Computed values

crystal	case	functional	remark	defect segregation energy with respect to bulk NiAl (negative = bound) [eV]
migration of the complex of substitutional S and a vacancy on Al sites along the Σ3 (111) symmetric tilt grain boundary about [1-10] in CsCl-structured NiAl	-	RPBE	not checked against measurements; the defect's lowest form includes an antisite, and might come apart	-0.49
diffusion of the interstitial N along the coincidence interface of NiAl(110) with Ta-terminated WC-type TaN(0001)	matched at 13:20 surface cells, rotated by 16.1°, TaN strained by 1.5% and -0.6%	RPBE	the same calculation in r2SCAN missed its lab check; an idealized interface	-2.63